Computed values

With r²SCAN + T-matrix and Boltzmann transport, we obtain for erbium substituting for carbon in zinc-blende SiC (charge state +3, off-site Er (interstitial–vacancy-like), free-carrier scattering neglected, defect concentration 1×10²⁰ cm⁻³) (remark: this method missed its lab check on dopants that give free carriers) a mean phonon-defect scattering rate from the mass change alone (2 THz) of 3.1 ns⁻¹, a mean phonon-defect scattering rate from the mass change alone (3 THz) of 34 ns⁻¹, a mean phonon-defect scattering rate from the mass change alone (4 THz) of 480 ns⁻¹, a mean phonon-defect scattering rate from the mass change alone (6 THz) of 160 ns⁻¹, a mean phonon-defect scattering rate from the mass change alone (8 THz) of 69 ns⁻¹ and a mean phonon-defect scattering rate from the mass change alone (12 THz) of 78 ns⁻¹.
Calculations on hydrogen substituting for oxygen in wurtzite ZnO (net charge +1 per defect, number density 1 x 10^20/cm^3, scattering by free charge carriers excluded) with HSE06 (partly with r²SCAN force constants) + T-matrix and Boltzmann transport (remark: the same calculation in r2SCAN missed its lab check on dopants that give free carriers; the longest shear waves are probably too slow; rough, as an atom is too loosely held to be harmonic) yield a mean phonon-defect scattering rate from the mass change alone (0.5 THz) of 0.00055 ns⁻¹ and a mean phonon-defect scattering rate from the mass change alone (1 THz) of 0.0076 ns⁻¹.
With r²SCAN + T-matrix and Boltzmann transport, we obtain for rhodium substituting for aluminum in alpha-Al₂O₃ in R3̄c, no. 167 (charge q = 0, n_def = 1×10²⁰ cm⁻³) (remark: this method missed its lab check) a mean phonon-defect scattering rate from the mass change alone (2 THz) of 0.72 ns⁻¹, a mean phonon-defect scattering rate from the mass change alone (3 THz) of 5.8 ns⁻¹, a mean phonon-defect scattering rate from the mass change alone (4 THz) of 42 ns⁻¹, a mean phonon-defect scattering rate from the mass change alone (6 THz) of 190 ns⁻¹, a mean phonon-defect scattering rate from the mass change alone (8 THz) of 82 ns⁻¹ and a mean phonon-defect scattering rate from the mass change alone (12 THz) of 42 ns⁻¹.
Calculations on iron substituting for silicon in β-Si₃N₄ (defect conc. 1E20/cm3, q = -1, 5 unpaired e⁻, excl. free-carrier scattering) with PBEsol (partly with r²SCAN force constants) + T-matrix and Boltzmann transport (remark: the same calculation in r2SCAN missed its lab check on dopants that give free carriers; leaves out scattering by the defect's spin or reorientation; this method makes the pure crystal's conductivity far too high) yield a mean phonon-defect scattering rate from the mass change alone (2 THz) of 0.17 ns⁻¹, a mean phonon-defect scattering rate from the mass change alone (3 THz) of 1.2 ns⁻¹, a mean phonon-defect scattering rate from the mass change alone (4 THz) of 3.2 ns⁻¹, a mean phonon-defect scattering rate from the mass change alone (6 THz) of 32 ns⁻¹, a mean phonon-defect scattering rate from the mass change alone (8 THz) of 38 ns⁻¹ and a mean phonon-defect scattering rate from the mass change alone (12 THz) of 33 ns⁻¹.
With HSE06 (partly with r²SCAN force constants) + T-matrix and Boltzmann transport, we obtain for selenium substituting for oxygen in beta-Ga₂O₃ in C2/m, no. 12 (1×10²⁰ cm⁻³ neutral defects on three-coordinate oxygen sites bonded to two octahedral gallium atoms) (remark: the same calculation in r2SCAN missed its lab check) a mean phonon-defect scattering rate from the mass change alone (1.5 THz) of 0.38 ns⁻¹, a mean phonon-defect scattering rate from the mass change alone (2 THz) of 1.7 ns⁻¹, a mean phonon-defect scattering rate from the mass change alone (3 THz) of 18 ns⁻¹, a mean phonon-defect scattering rate from the mass change alone (4 THz) of 26 ns⁻¹ and a mean phonon-defect scattering rate from the mass change alone (6 THz) of 28 ns⁻¹.
With PBEsol (partly with r²SCAN force constants) + T-matrix and Boltzmann transport, we obtain for cerium substituting for aluminum in wurtzite AlN in P6₃mc, no. 186 (net charge +1 per defect, number density 1 x 10^20/cm^3, scattering by free charge carriers excluded) (remark: the same calculation in r2SCAN missed its lab check on dopants that give free carriers) a mean phonon-defect scattering rate from the mass change alone (2 THz) of 3.8 ns⁻¹, a mean phonon-defect scattering rate from the mass change alone (3 THz) of 46 ns⁻¹, a mean phonon-defect scattering rate from the mass change alone (4 THz) of 390 ns⁻¹, a mean phonon-defect scattering rate from the mass change alone (6 THz) of 90 ns⁻¹, a mean phonon-defect scattering rate from the mass change alone (8 THz) of 65 ns⁻¹ and a mean phonon-defect scattering rate from the mass change alone (12 THz) of 68 ns⁻¹.
Calculations on a substitutional scandium atom in Si-I (net charge -1 per defect, number density 1 x 10^20/cm^3, scattering by free charge carriers excluded) with r²SCAN + T-matrix and Boltzmann transport (remark: this method missed its lab check on dopants that give free carriers; its structure depends on the supercell's size) yield a mean phonon-defect scattering rate from the mass change alone (1 THz) of 0.0098 ns⁻¹, a mean phonon-defect scattering rate from the mass change alone (1.5 THz) of 0.055 ns⁻¹, a mean phonon-defect scattering rate from the mass change alone (2 THz) of 0.21 ns⁻¹, a mean phonon-defect scattering rate from the mass change alone (3 THz) of 2.2 ns⁻¹, a mean phonon-defect scattering rate from the mass change alone (4 THz) of 15 ns⁻¹ and a mean phonon-defect scattering rate from the mass change alone (6 THz) of 12 ns⁻¹.